When ScCu4Zn2Al in R-3m, #166 is calculated with r²SCAN, the average atomic basin volume of scandium from Bader analysis is 10.4 Å³, the average atomic basin volume of copper from Bader analysis is 15.7 Å³, the average atomic basin volume of zinc from Bader analysis is 13.8 Å³ and the average atomic basin volume of aluminum from Bader analysis is 8.1 Å³.
When La3ZnN in R-3c, #167 is calculated with r²SCAN+rVV10, the average atomic basin volume of lanthanum from Bader analysis is 25.8 Å³, the average atomic basin volume of zinc from Bader analysis is 35.1 Å³ and the average atomic basin volume of nitrogen from Bader analysis is 15.1 Å³.
We ran r²SCAN on Na2UO4 in Pbam and found that its average atomic basin volume of sodium from Bader analysis is 8.4 Å³, its average atomic basin volume of uranium from Bader analysis is 14.9 Å³ and its average atomic basin volume of oxygen from Bader analysis is 16.3 Å³.
When Ba6Zn2Ga in Fmmm is calculated with r²SCAN+rVV10, the average atomic basin volume of barium from Bader analysis is 41.2 Å³, the average atomic basin volume of zinc from Bader analysis is 44.1 Å³ and the average atomic basin volume of gallium from Bader analysis is 47.1 Å³.
We ran r²SCAN on Ba5Ga2Al3Ge in P-6m2, #187 and found that its average atomic basin volume of barium from Bader analysis is 30.1 Å³, its average atomic basin volume of gallium from Bader analysis is 33.8 Å³, its average atomic basin volume of aluminum from Bader analysis is 21.7 Å³ and its average atomic basin volume of germanium from Bader analysis is 52.0 Å³.
We ran r²SCAN on Nb6MnFe in I4/mmm, #139 and found that its average atomic basin volume of niobium from Bader analysis is 17.0 Å³, its average atomic basin volume of manganese from Bader analysis is 15.2 Å³ and its average atomic basin volume of iron from Bader analysis is 15.9 Å³.
When CsLaCdPo3 in Cmcm, #63 is calculated with r²SCAN+rVV10, the average atomic basin volume of cesium from Bader analysis is 40.2 Å³, the average atomic basin volume of lanthanum from Bader analysis is 24.3 Å³, the average atomic basin volume of cadmium from Bader analysis is 24.8 Å³ and the average atomic basin volume of polonium from Bader analysis is 52.8 Å³.
When CsCO2F in P21/m is calculated with r²SCAN, the average atomic basin volume of cesium from Bader analysis is 36.9 Å³, the average atomic basin volume of carbon from Bader analysis is 3.7 Å³, the average atomic basin volume of oxygen from Bader analysis is 19.3 Å³ and the average atomic basin volume of fluorine from Bader analysis is 17.0 Å³.
We ran r²SCAN+rVV10 on C13H13AgN6O4 in P-1, #2 and found that its average atomic basin volume of silver from Bader analysis is 19.6 Å³, its average atomic basin volume of carbon from Bader analysis is 9.2 Å³, its average atomic basin volume of oxygen from Bader analysis is 15.4 Å³, its average atomic basin volume of nitrogen from Bader analysis is 11.2 Å³ and its average atomic basin volume of hydrogen from Bader analysis is 6.0 Å³.
We ran r²SCAN+rVV10 on C6H10N2S2 in C2/c, #15 and found that its average atomic basin volume of carbon from Bader analysis is 8.7 Å³, its average atomic basin volume of hydrogen from Bader analysis is 5.9 Å³, its average atomic basin volume of nitrogen from Bader analysis is 11.4 Å³ and its average atomic basin volume of sulfur from Bader analysis is 29.4 Å³.
We ran r²SCAN on SrTiSn3 in P63/mmc and found that its average atomic basin volume of strontium from Bader analysis is 20.1 Å³, its average atomic basin volume of titanium from Bader analysis is 12.9 Å³ and its average atomic basin volume of tin from Bader analysis is 33.2 Å³.
When VS3O9 in Cc is calculated with r²SCAN+U, the average atomic basin volume of vanadium from Bader analysis is 9.5 Å³, the average atomic basin volume of sulfur from Bader analysis is 7.3 Å³ and the average atomic basin volume of oxygen from Bader analysis is 15.9 Å³.